| Compound | Symmetry | Theory | Result |
|---|---|---|---|
| KAgHfF6 | P312 | r2SCAN shifted to the HSE06 gap | onset of direct absorption at 1 per μm 7.59 eV; calculated onset above band gap 2.23 eV; onset of direct absorption at 10 per μm 7.67 eV; direct absorption at 589 nm 0.00 per μm; efficiency of an ideal solar cell 0.5 μm thick by direct absorption 0.0 % |
| RuNbO4 | I4_1md | HSE06 hybrid DFT | calculated least direct gap 1.46 eV |
| RbAu4In2 | I4/mcm | r2SCAN meta-GGA | permittivity at 633 nm (ε1) -3.0; permittivity at 633 nm (ε2) 11 |
| Fe6IrPt | P4/mmm | r2SCAN meta-GGA | interband ε2 (0.5 eV) 75; interband ε2 (0.75 eV) 45; interband ε2 (1 eV) 32; interband ε2 (1.25 eV) 29; interband ε2 (1.5 eV) 23; interband ε2 (2 eV) 20 |